Computed values

## Al2GaB3N6 (space group P31m), neutral B vacancy, 36-atom cell
r²SCAN results
remark: doubtful: the moment doesn't fit the electron count, so bands are partly filled on this k-mesh
net spin moment of the cell: 1.958 μB
largest spin moment on one atom: 0.423 μB